Calculations on tetragonal CaCeN$_2$ (#141) with HSE yield a computed band gap of 2.08 eV.
With HSE, we obtain for trigonal PbPdNpO$_6$ (#163) a computed band gap of 2.33 eV.
With r²SCAN, we obtain for tetragonal Li$_2$SrNbF$_8$ (#82) a computed band gap of 1.67 eV.
Calculations on HfNi12Zn2Ga (P4/mmm) with r²SCAN yield a computed band gap of 0.00 eV.